DFT results

Compound & System & Theory & Remark & Defect-induced initial-state O 1s CLS of a single atom at 2.8 Å from the centre of the defect [eV] & Defect-induced initial-state O 1s CLS of a single atom at 2.9 Å from the centre of the defect [eV] & Defect-induced initial-state Si 2p CLS of a single atom at 3.2 Å from the centre of the defect [eV] & Defect-induced initial-state Si 2p CLS of a single atom at 3.3 Å from the centre of the defect [eV] & Defect-induced initial-state O 1s CLS of a single atom at 3.3 Å from the centre of the defect [eV] & Defect-induced initial-state Si 2p CLS of a single atom at 3.4 Å from the centre of the defect [eV] \\
\hline
Si(111)–SiO$_{2}$ interface & interstitial H (charge -1; 0.6 Å into the amorphous SiO2 from the interface; nearest its centre are H at 0.0 Å, Si at 1.5 Å and O at 2.3 Å) in a stack & PBEsol on HSE06 geometries & atoms' shifts narrowly missed their lab check; one small model of the interface & -0.46 & -0.40 & -0.45 & -0.34 & -0.41 & -0.37 \\